{"compound": "Janus SnSSe", "space_group": "P3m1, no. 156", "system": "biaxially strained by +0.75% in the (0001) plane", "method": "PBE+D3(BJ)", "lattice constant a [Å]": 3.782, "lattice constant c [Å]": 5.845}
{"compound": "Zr2Hf2CN3", "space_group": "P-3m1, no. 164", "system": "(11-20) face, film thickness 7.9 Å", "method": "GGA-PBEsol", "work function [eV]": 3.71}
{"compound": "Ta2TiHfO8", "space_group": "I4/mmm, no. 139", "method": "MACE-MPA-0 (machine-learned potential)", "shear modulus (Hill average) [GPa]": 74.00, "Young's modulus (Hill average) [GPa]": 202.8, "highest zone-centre vibration of the computed cell [cm⁻¹]": 664.7}
{"compound": "Ni3Ti3BSi2", "space_group": "P-62m, no. 189", "method": "GGA-PBEsol", "volume [Å³ per atom]": 12.0}
{"compound": "HfZr2TiSe8", "space_group": "P2/m", "method": "r2SCAN+D3(BJ)", "calculated band gap [eV]": 0.30}
{"compound": "Al2NbTi3C2", "space_group": "P3m1, no. 156", "system": "neutral Al(C) defect (next to 3 Nb and 3 Ti), 32-atom simulation cell, with respect to the elemental phases", "method": "PET-OMAD-S (machine-learned potential)", "formation energy [eV]": 5.92}
{"compound": "HfMoAs2", "space_group": "Imm2", "method": "GGA-PBEsol", "formation energy [eV per atom]": -0.67}
{"compound": "TaHfC2", "space_group": "R-3m, no. 166", "system": "(10-10) face, film thickness 5.5 Å", "method": "rev-vdW-DF2", "remark": "doubtful: it includes the strain energy of another functional's geometry", "surface energy [J/m²]": 4.10}
{"compound": "Li4NH", "space_group": "C2/c, no. 15", "system": "C(N) defect, 1 of 4 replaced", "method": "r²SCAN", "lattice constant a [Å]": 7.254, "lattice constant b [Å]": 10.01, "lattice constant c [Å]": 4.987, "mean distance from the doped site to its 8 nearest neighbours [Å]": 2.151, "change in volume per atom [%]": 3.482}
{"compound": "Sn9Si", "space_group": "Cm, no. 8", "system": "neutral V(Sn) defect (site 5 of 9), 30-atom host supercell", "method": "r²SCAN", "density of states within about 0.4 eV of the Fermi level [states/eV per atom]": 0.279}
{"compound": "Co4Si3Ge", "space_group": "R3, no. 146", "method": "GGA-PBE", "formation energy [eV per atom]": -0.48}
{"compound": "AlCu2Ni", "space_group": "F-43m, no. 216", "method": "SevenNet-0 (machine-learned potential)", "formation energy [eV per atom]": -0.29}